Simulation summary

Al | PBEsol+D3(BJ) | transverse speed of sound in a polycrystal: 3.665 km/s | elastic Debye temperature: 488.6 K [lab value: transverse speed of sound 3.04 km/s (approximate), Debye temperature 375 K]
wurtzite GeSi | DFT-LDA | transverse speed of sound in a polycrystal: 3.910 km/s | elastic Debye temperature: 469.5 K
AlN [P6₃/mmc, hexagonal], started as NiAs type | TPSS | transverse speed of sound in a polycrystal: 6.763 km/s | elastic Debye temperature: 1087 K [lab value: AlN (wurtzite, P63mc): transverse speed of sound 6333 m/s, Debye temperature 950 K (0 K, calorimetric)]